First-principles data

ScFeC2 (P4/nmm), (100) surface, 6.6 Å film
functional: PBEsol+SOC
net moment: 0.5 μB per atom

manganous carbonate (No. 13)
functional: DFT (PBEsol)
remark: not the ground state
net moment: 1.0 μB per atom

Cs1 Mo2 O8 V1, (10-10) surface slab, roughly 15 Å in thickness, outermost Mo sites occupied by W
functional: DFT (PBEsol)
remark: doubtful
net moment: 0.1 μB per atom

Ru2Co2NiAl5 (Amm2), (010) surface, 4.1 Å film
functional: DFT (r2SCAN)
net moment: 0.3 μB per atom